Compound  System  Functional  Harmonic wavenumber (64-site cell, one k-point) [cm-1]
diamond-cubic Ge  nitrogen–aluminum defect pair (N_Ge–Al_Ge), at the measured lattice, charge 0, C3v symmetry, local vibrational mode: the 2nd highest of 4, 2-fold degenerate  DFT (PBEsol)  381